First-principles data

vdW-DF3-opt2 run on ordered Cs₀.₂₅Rb₀.₇₅BaAs₀.₅Sb₀.₅ in I4mm, tetragonal (remark: doubtful: it includes the strain energy of another functional's geometry) finished: alloy formation enthalpy from the P4mm parent compounds Cs₂Ba₂AsSb and Rb₂Ba₂AsSb = 0.605 meV atom⁻¹
GGA-PBEsol run on ordered Cs₀.₅Rb₀.₅BaAs₀.₅Sb₀.₅ in P4mm, tetragonal finished: alloy formation enthalpy from the P4mm parent compounds Cs₂Ba₂AsSb and Rb₂Ba₂AsSb = 0.742 meV atom⁻¹